First-principles data

crystal; symmetry; functional; bulk modulus K [GPa]
SiGe; R-3m; AM05; 80
AlZnPd; F-43m, No. 216; DFT-PBEsol; 112